DFT results

With rVV10, we obtain for As_Se (site 1 of 7) in Mo₃Se₇TaTe in P1 (site fraction 1/14) a substitutional energy of 1.31 eV. Calculations on Pt_Ni in ordered Hf₀.₅Ti₀.₅Ni₂ in F-43m (site fraction 1/16) with DFT-r2SCAN yield a density of states within about 0.4 eV of the Fermi energy of 0.948 states/eV per atom. With DFT-r2SCAN, we obtain for a neutral Al vacancy in Zr2Al2Si2C5 in R-3m (33-atom cell) a mean outward relaxation of the nearest neighbours around the defect of 0.022 angstrom and a max. displacement of host atoms of 0.220 angstrom. Calculations on MgZrCo₂ intermetallic in Fm-3m with r²SCAN+rVV10 yield a calculated band gap of 0.00 eV.